compound & space group & functional & m*$_{DOS}$,h (HSE06 bands) [mₑ] \\
\hline
titanium dioxide-II & Pbcn & PBEsol, with HSE06's band energies & 2.08 \\